Calculated properties

We ran r2SCAN on a neutral Rh vacancy in Hf3Rh2NiGa3 (space group P31m) (27-atom cell) and found that its N(E) within ~0.4 eV of EF is 0.497 states/eV per atom.